wurtzite aluminum antimonide, -2.4% biaxial strain in the (0001) plane by PBE -> softest optical mode frequency at q = 0 (negative if unstable) 45.89 1/cm
cubic perovskite potassium cadmium fluoride by SevenNet-0 (machine-learned potential) -> softest optical mode frequency at q = 0 (negative if unstable) -33.62 1/cm